{"formula": "Cu2HgBr3I", "sg": "Cm", "case": "neutral Br-on-I antisite, 35-atom cell", "xc": "r²SCAN", "mean outward shift of the defect site's first shell of neighbours [Å]": -0.046, "largest shift of a host atom [Å]": 0.073}